First-principles data

gaseous ZnH(NH2), name: amidohydridozinc | ωB97M-V//ωB97X-D3(BJ) (remark: not checked against measurements) | vertical ionization energy: 9.25 eV | adiabatic ionization energy: 8.95 eV
gaseous HCO, name: formyl radical | ωB97M-V//ωB97X-D3(BJ) (remark: not checked against measurements) | vertical ionization energy: 9.45 eV | adiabatic electron affinity: 0.35 eV | anion vertical detachment energy: 0.64 eV
gaseous WOBr, name: bromooxotungsten | r²SCAN-D4//ωB97X-D3(BJ) (remark: not checked against measurements) | vertical ionization energy: 8.96 eV | adiabatic ionization energy: 8.34 eV | vertical electron affinity: 1.50 eV
gaseous GeH(OH)2, name: hydridodihydroxogermanium | ωB97M-V//ωB97X-D3(BJ) (remark: not checked against measurements) | vertical ionization energy: 8.61 eV | adiabatic ionization energy: 7.44 eV | vertical electron affinity: 1.11 eV | adiabatic electron affinity: 1.95 eV | anion vertical detachment energy: 2.60 eV
gaseous GaMe2(iBu), name: isobutyldimethylgallium | B2GP-PLYP-D3(BJ)//ωB97X-D3(BJ) | vertical ionization energy: 8.94 eV
gaseous Sr(O2CH)2, name: bis(formato)strontium | ωB97M-V//ωB97X-D3(BJ) (remark: not checked against measurements) | vertical ionization energy: 10.60 eV | adiabatic ionization energy (the cation is rearranged): 9.59 eV | adiabatic electron affinity: 0.29 eV | anion vertical detachment energy: 0.57 eV
gaseous SnI, name: tin monoiodide | PBE0-D3(BJ)//ωB97X-D3(BJ) (remark: not checked against measurements) | vertical ionization energy: 7.02 eV | adiabatic ionization energy: 7.02 eV | adiabatic electron affinity: 1.52 eV
gaseous WF6(PMe3), name: hexafluoro(trimethylphosphine)tungsten | PBE0-D3(BJ)//ωB97X-D3(BJ) (remark: not checked against measurements) | vertical ionization energy: 10.14 eV | adiabatic ionization energy (the cation is in loosely held pieces): 7.33 eV | vertical electron affinity: 1.34 eV | adiabatic electron affinity (the anion is in loosely held pieces): 2.60 eV | anion vertical detachment energy (the anion is in loosely held pieces): 3.76 eV
gaseous Se(SiMe3)Cl, name: chloro(trimethylsilyl)selenium | ωB97M-V//ωB97X-D3(BJ) (remark: not checked against measurements) | vertical ionization energy: 8.64 eV | adiabatic ionization energy: 8.33 eV | vertical electron affinity: 0.25 eV | adiabatic electron affinity: 1.76 eV | anion vertical detachment energy: 3.26 eV
gaseous GeH2(OMe)2, name: dimethoxygermane | B2GP-PLYP-D3(BJ)//ωB97X-D3(BJ) (remark: not checked against measurements) | vertical ionization energy: 10.25 eV | adiabatic ionization energy: 9.57 eV
gaseous SiF3Cl, name: chlorotrifluorosilane | ωB97M-V//ωB97X-D3(BJ) | vertical ionization energy: 13.27 eV | adiabatic ionization energy: 12.57 eV | adiabatic electron affinity: 0.09 eV
gaseous LaBr3, name: lanthanum tribromide | r²SCAN-D4//ωB97X-D3(BJ) | vertical ionization energy: 9.69 eV
gaseous RuI, name: ruthenium monoiodide | ωB97M-V//ωB97X-D3(BJ) (remark: not checked against measurements) | vertical ionization energy: 8.00 eV | adiabatic ionization energy: 7.99 eV | adiabatic electron affinity: 1.45 eV
gaseous AsHBr2, name: dibromoarsine | r²SCAN-D4//ωB97X-D3(BJ) (remark: this method's mean absolute error is over its lab check's limit) | vertical ionization energy: 9.63 eV
gaseous SiEt, name: ethylsilicon | ωB97M-V//ωB97X-D3(BJ) (remark: not checked against measurements) | vertical ionization energy: 6.81 eV | adiabatic ionization energy: 6.57 eV | vertical electron affinity: 0.69 eV | anion vertical detachment energy: 0.82 eV
gaseous Ru(acac), name: (acetylacetonato)ruthenium | B2GP-PLYP-D3(BJ)//ωB97X-D3(BJ) (remark: not checked against measurements; a ground state's spin is unsure) | vertical ionization energy: 6.57 eV | adiabatic ionization energy: 6.49 eV | vertical electron affinity: 0.21 eV | adiabatic electron affinity: 0.69 eV
gaseous CH3OO, name: methylperoxyl radical | PBE0-D3(BJ)//ωB97X-D3(BJ) (remark: not checked against measurements) | vertical ionization energy: 10.52 eV | vertical electron affinity: 0.42 eV | anion vertical detachment energy: 1.29 eV
gaseous NF2, name: nitrogen difluoride | CCSD(T)//ωB97X-D3(BJ) (remark: not checked against measurements) | vertical ionization energy: 11.95 eV | adiabatic ionization energy: 11.57 eV | vertical electron affinity: 0.42 eV | adiabatic electron affinity: 1.08 eV | anion vertical detachment energy: 1.53 eV
gaseous Ir(CO)2, name: dicarbonyliridium | B2GP-PLYP-D3(BJ)//ωB97X-D3(BJ) (remark: not checked against measurements) | vertical ionization energy: 8.61 eV | adiabatic electron affinity: 2.37 eV | anion vertical detachment energy: 2.97 eV
gaseous SiF4(NHMe2), name: (dimethylamine)tetrafluorosilicon | B2GP-PLYP-D3(BJ)//ωB97X-D3(BJ) (remark: not checked against measurements) | vertical ionization energy: 11.77 eV | adiabatic ionization energy (the cation is in loosely held pieces): 8.45 eV
gaseous TaCl(NH2), name: amidochlorotantalum | CCSD(T)//ωB97X-D3(BJ) (remark: not checked against measurements; a ground state's spin is unsure) | vertical ionization energy: 7.36 eV | adiabatic ionization energy: 7.22 eV | vertical electron affinity: 0.81 eV | adiabatic electron affinity: 0.97 eV | anion vertical detachment energy: 1.26 eV
gaseous SnF3, name: tin trifluoride | ωB97M-V//ωB97X-D3(BJ) (remark: not checked against measurements) | vertical ionization energy: 11.21 eV | adiabatic ionization energy: 10.14 eV | vertical electron affinity: 3.50 eV | adiabatic electron affinity: 4.14 eV | anion vertical detachment energy: 4.60 eV
gaseous ScCl2(OiPr), name: dichloro(isopropoxo)scandium | r²SCAN-D4//ωB97X-D3(BJ) (remark: not checked against measurements) | vertical ionization energy: 9.76 eV | adiabatic ionization energy: 9.36 eV | vertical electron affinity: 1.03 eV | adiabatic electron affinity: 1.25 eV | anion vertical detachment energy: 1.48 eV
gaseous CF3OCHF2, name: difluoromethyl trifluoromethyl ether | r²SCAN-D4//ωB97X-D3(BJ) (remark: this method's mean absolute error is over its lab check's limit) | vertical ionization energy: 13.00 eV